We ran DFT-HSE06 on tetragonal Ta2Ni3 (110) (P4/nmm) (6.6 Å film) and found that its electronic DOS in a window of about ±0.2 eV centered on the Fermi energy is 0.453 states/eV per atom.

We ran DFT (LDA) on orthorhombic SrMgGe3 (Cmcm) and found that its electronic DOS in a window of about ±0.2 eV centered on the Fermi energy is 0.337 states/eV per atom.

We ran HISS on Fe3Co2Ni (P3m1) (remark: not the ground state; doubtful: the cells may be in different spin or electronic states, so their differences needn't come from the stated change) and found that its electronic DOS in a window of about ±0.2 eV centered on the Fermi energy is 0.302 states/eV per atom and its spin polarization near EF is -38.30 %.

We ran DFT-r2SCAN on monoclinic Y3Co2Sn3 (010) (C2/m) (4.3 Å film) and found that its electronic DOS in a window of about ±0.2 eV centered on the Fermi energy is 0.803 states/eV per atom.

We ran DFT-r2SCAN on a thin (10-10)-oriented layer of tin monoarsenide (SnAs) (about 10 Å thick, with P for the outermost As) and found that its electronic DOS in a window of about ±0.2 eV centered on the Fermi energy is 0.393 states/eV per atom.

We ran DFT-HSE06 on monoclinic Ti2Al5 (100) (C2/m) (11.3 Å film) and found that its electronic DOS in a window of about ±0.2 eV centered on the Fermi energy is 0.411 states/eV per atom.

We ran SCAN+rVV10 on Ti2W2C3 (C2/m) and found that its electronic DOS in a window of about ±0.2 eV centered on the Fermi energy is 0.327 states/eV per atom.

When tetragonal CaAu4Cd2 (100) (I4/mmm) (10.6 Å film) is calculated with DFT-HSE06 (remark: doubtful), the electronic DOS in a window of about ±0.2 eV centered on the Fermi energy is 0.333 states/eV per atom.

We ran DFT-PBEsol on monoclinic CaLaO4 (010) (Cm) (6.0 Å film) and found that its electronic DOS in a window of about ±0.2 eV centered on the Fermi energy is 1.108 states/eV per atom.

We ran SG4 on monoclinic Zr3Zn4In2 (C2/m) and found that its electronic DOS in a window of about ±0.2 eV centered on the Fermi energy is 0.453 states/eV per atom.

When tetragonal Pt3Ag2 (001) (I4/mmm) (10.1 Å film) is calculated with DFT (LDA), the electronic DOS in a window of about ±0.2 eV centered on the Fermi energy is 1.242 states/eV per atom.

When the (100) surface of ZrMnPt2 (I4/mmm) (8.0 Å film) is calculated with DFT-HSE06, the electronic DOS in a window of about ±0.2 eV centered on the Fermi energy is 0.503 states/eV per atom, the spin polarization near EF is 8.25 % and the maximum local spin moment is 4.720 Bohr magnetons.